Sr2ZrTaO6 (Fm-3m), using the Ba2ZrTaO6 cell parameters; HSEsol+SOC; computed bandgap: 0.00 eV
CsRb3P2Br10 (Pmm2); HSE; computed bandgap: 3.22 eV
UPd2Si2 (I4/mmm), (001) in-plane biaxial strain of +1.2%; DFT-LDA; computed bandgap: 0.00 eV; vs experiment: unstrained UPd2Si2 (ThCr2Si2 type, I4/mmm): band gap = 0 eV (a metal, no gap)
TiMoNbO6 (P-31c); HSE (remark: not the ground state); computed bandgap: 1.33 eV
cubic SrTiO3 (Pm-3m); r²SCAN; computed bandgap: 2.26 eV; vs experiment: band gap = 3.2 eV (bulk)
AuRhSe2 (P63/mmc); LC-ωPBE; computed bandgap: 5.06 eV
Sr3Ta2O3S4 (P63), using the Ba3Ta2O3S4 cell parameters; HSE; computed bandgap: 0.00 eV
Ga2SSe2 (Cc); TPSSh; computed bandgap: 2.44 eV
Ga5Al3N4P4 (R3m); r²SCAN; computed bandgap: 0.00 eV
Cu2CdTiSe4 (Fmm2); TASK; computed bandgap: 0.81 eV
Mn2Ru5RhGa4 (Cm), +2% biaxial strain in the (010) plane; HSE (remark: not the ground state); computed bandgap: 0.00 eV
CoGe2 (P42/mnm); r²SCAN; computed bandgap: 0.00 eV; vs experiment: CoGe2 (phase not stated): band gap = 0 eV (metallic, no gap)
La4RhLi3 (Pmm2), using the La4RhCu3 cell parameters; PBEsol+DMFT; computed bandgap: 0.00 eV
SrMoO4 (I4/mcm); GGA-PBEsol; computed bandgap: 2.73 eV
NiAs-type BaO; HSE; computed bandgap: 3.83 eV; vs experiment: BaO (Fm-3m): band gap = 3.9 eV
Ti2Ag (I4/mmm), -1.5% axial strain in the [001] direction; r²SCAN+D3(BJ); computed bandgap: 0.00 eV